Calculated properties

We ran RPBE//r2SCAN+rVV10 on the reaction OH(surface) + 1/2 Cl2(g) → Cl(surface) + 1/2 O2(g) + 1/2 H2(g) on surface obtained from hydroxylated MgO(111) (13.1 bridging OH per nm²) by 13.1 OH-to-Cl substitutions per nm² (simulation cell with a 0.92 nm² cross-section parallel to the surface) (remark: not checked against measurements; a rebuilt layer, which a real surface needn't reach) and found that its cumulative average reaction energy up to this coverage, starting from zero is 1.60 eV.

We ran RPBE//r2SCAN+rVV10 on the reaction H2O(g) → O(surface) + H2(g) on O adsorbed on clean Ge(100)-p(2×2) with tilted dimers, 12.5 atoms/nm² (simulation cell with a 1.28 nm² cross-section parallel to the surface) (remark: r2SCAN+rVV10 missed its lab check on metals; a rebuilt layer, which a real surface needn't reach) and found that its cumulative average reaction energy up to this coverage, starting from zero is 0.04 eV.